Calculated properties

In3GaAs2P2 (space group Pmm2) | CAM-B3LYP | calculated energy band gap: 3.41 eV
PdAu2 (space group R-3m), (11-20) surface, 4.3 Å film | LDA | calculated energy band gap: 0.00 eV
orthorhombic AlAsGaN(110) surface (space group P222_1, no. 17), 7.1 Å thick film | HSE | calculated energy band gap: 1.44 eV
TlBr (space group Cmcm) | TM | calculated energy band gap: 2.07 eV [measured: TlBr (cubic, Pm-3m): band gap = 2.68 eV (298 K)]
MgZn3In4As4Se4 (space group R3m) | SOGGA | calculated energy band gap: 0.23 eV
monoclinic Ag2GeHgSSe3(010) surface (space group Cm, no. 8), 8.3 Å thick film | HSE | calculated energy band gap: 2.20 eV
tetragonal Fe3Mn2Ni2Pd3(110) surface (space group P4mm, no. 99), 3.8 Å thick film | PBEsol+DMFT (remark: not the ground state) | calculated energy band gap: 0.00 eV
monoclinic Sc3Se2Si (space group C2/c, no. 15) | r²SCAN+SOC | calculated energy band gap: 0.00 eV
CaTlSBr (space group R3m) | HSE | calculated energy band gap: 3.10 eV
tetragonal RbCaCl3 (rubidium calcium chloride) (space group P4/mbm, no. 127), (101) surface plane, 8.7 Å thick film | HSE | calculated energy band gap: 6.08 eV
orthorhombic RhY6Zn5 (space group Cmmm, no. 65) | optPBE-vdW | calculated energy band gap: 0.00 eV
zincblende aluminum arsenide | HSE06@PBE | calculated energy band gap: 2.09 eV [measured: band gap = 2.15 eV (zinc blende, 300 K, indirect)]